DFT results

the CdTe/MgSe1−xTex (x = 0.6875) heterojunction, pseudomorphic on CdTe(110) was studied in HSE06+SOC, where its Ec(MgSe0.3125Te0.6875) - Ec(CdTe) equals 0.507 eV, its Ev(CdTe) - Ev(MgSe0.3125Te0.6875) equals 0.526 eV, its calculated Eg(CdTe) equals 1.27 eV and its calculated Eg(MgSe0.3125Te0.6875) equals 2.30 eV. Within HSE06+SOC, the In0.1875Ga0.8125As0.6875Sb0.3125/In0.0625Al0.5625Ga0.375As0.4375Sb0.5625 heterojunction, pseudomorphic on InP(001) is found to have an Ec(In0.0625Al0.5625Ga0.375As0.4375Sb0.5625) - Ec(In0.1875Ga0.8125As0.6875Sb0.3125) of 0.766 eV, an Ev(In0.1875Ga0.8125As0.6875Sb0.3125) - Ev(In0.0625Al0.5625Ga0.375As0.4375Sb0.5625) of 0.0597 eV, a calculated Eg(In0.1875Ga0.8125As0.6875Sb0.3125) of 0.569 eV and a calculated Eg(In0.0625Al0.5625Ga0.375As0.4375Sb0.5625) of 1.40 eV.